Simulation summary

DFT-r2SCAN predicts that Sr2BeSi2O7 (space group P-421m) has a clamped-ion dielectric permittivity ε(∞) of 2.82, a lowest optical phonon frequency at Γ of 76 cm^-1, a max. Gamma-point phonon frequency (incl. LO/TO splitting) of 1094 cm^-1 and a mean polar phonon frequency of 206 cm^-1.

DFT-PBEsol gives a (110)-oriented HfAu surface (space group Pm-3m) a WF of 4.27 eV.

DFT-PBEsol gives Nb3Ni2Si (space group Fd-3m) a ΔH_f of -0.45 eV atom⁻¹.

DFT-r2SCAN predicts that La3HgO2 (space group Immm) has an intraband plasma energy at the r2SCAN level of 3.39 eV, an electrical resistivity of a square nanowire 8 nm wide at 300 K (r2SCAN) of 65.7 μΩ·cm, a r2SCAN electron-phonon resistivity at 77 K in the Ziman approximation of 10.76 μΩ·cm, a τ_Drude (300 K, r2SCAN) of 7.8 fs, a temperature coefficient of resistivity (TCR) due to electron-phonon scattering at 300 K, calculated with r2SCAN of 0.354 % per K and a ρ_max/ρ_min over crystal directions in r2SCAN of 1.35.

DFT-r2SCAN gives K3AuGe4 (space group Pmmn) a calculated energy band gap of 0.97 eV.

DFT-r2SCAN gives CaHf4N6 (space group Cmcm) a r2SCAN phonon thermal conductivity in the a direction at 300 K from Boltzmann transport theory of 23.09 W/(m K), a κ_lat,b (300 K, BTE, r2SCAN) of 10.27 W/(m K), a c-axis phonon thermal conductivity κ_ph at T = 300 K (Boltzmann transport equation, r²SCAN meta-GGA) of 6.86 W/(m K), a phonon mean free path at 50% cumulative lattice thermal conductivity at 300 K (BTE, r2SCAN) of 32.9 nm, an isotopically pure average lattice thermal conductivity at 300 K (r2SCAN, BTE) of 13.59 W/(m K) and a 4ph scattering rate Γ_4ph normalised by the total rate for heat-carrying modes at 300 K (BTE with r2SCAN force constants) of 5.8 %.

DFT-r2SCAN predicts that a (130)-oriented ScHf3 surface (space group Cmcm) has a WF of 3.22 eV.

r2SCAN, from the Fermi surface predicts that YAl3Ge3 (space group R-3) has a mean free-carrier plasma frequency ω_pl of 1.62 eV.

DFT-r2SCAN gives ZrSn2O6 (space group P42/mnm) a clamped-ion dielectric permittivity ε(∞) of 4.25, a lowest optical phonon frequency at Γ of 94 cm^-1, a max. Gamma-point phonon frequency (incl. LO/TO splitting) of 763 cm^-1 and a mean polar phonon frequency of 258 cm^-1.

r2SCAN+rVV10 gives BaBi2O4 (space group C2/m) a largest principal value of the r2SCAN BTE lattice thermal conductivity tensor at 300 K of 5.06 W/(m K).

DFT-r2SCAN gives InTi4N3 (space group P63/mmc) a ΔH_f of -1.59 eV atom⁻¹.

r2SCAN with independent particles and HSE06's gap, where absorption reaches 1 per μm gives Zn2GaO2N (space group Cmc21) a photon energy at which the absorption coefficient reaches 1 μm⁻¹ of 2.72 eV.

perturbation theory (r2SCAN) gives Li2SnS3 (space group C2/c) an ε_inf specified in the AMSET settings of 6.1.

r2SCAN+rVV10 gives a (20-3)-oriented Tl5Hg2Te5 surface (space group C2/m) a surface energy of 0.30 J/m2.

r2SCAN+D4 gives IrBi2 (space group P-1) a mass density of 13.00 g/cc, an E_compound − E_competing phases of 48 meV per atom and a DOS at E_F of 0.16 per eV per atom.

r2SCAN+rVV10 gives a (20-1)-oriented Ag2InGaTe2Se2 surface (space group C2) a surface energy of 0.42 J/m2.

DFT-r2SCAN predicts that Mn2Fe3 (space group C2/c) has a magnetic moment of 3.17 Bohr magnetons per atom.

HSE06+D3, of the electrons alone, at long wavelengths gives Ga2GeTe (space group I-42d) a Δn of 0.022 and a real part of the refractive index of 3.504.

anisotropic Eliashberg theory in r2SCAN predicts that Ti10Ge3As3 (space group P-62m) has a r2SCAN superconducting critical temperature from the anisotropic Eliashberg equations with any spin–orbit coupling (SOC) correction applied of 0.3 K.

HSE06, with r2SCAN's spin-orbit correction gives TeSO5 (space group P-1) a calculated photodiode band gap of 4.57 eV.

DFT-r2SCAN predicts that double perovskite NaLaMgWO6 (space group C2/m) has a mass density of 6.44 g/cc, an E_compound − E_competing phases of -22 meV per atom and a cohesive energy of 6.08 eV atom⁻¹.

DFT-r2SCAN predicts that Rh2HfSi (space group Cmcm) has a principal plasma energy ratio ħω_p,mid/ħω_p,max of 0.63, a solar absorption efficiency of a flat surface of 47 %, a visible light transmittance of a film 10 nm thick of 23 %, a −ε′/ε″ (633 nm) of 0.00, a reflectance at 633 nm of 54 % and a variation of reflectance R with polarisation at 633 nm of 10 points.

DFT-r2SCAN gives a (30-32)-oriented HfCoGa surface (space group P-62m) a surface energy of 2.12 J/m2.

DFT-r2SCAN predicts that a (110)-oriented alpha-tungsten silicide surface has a WF of 4.22 eV. As measured, WSi2 (I4/mmm) has a work function of 4.62 eV.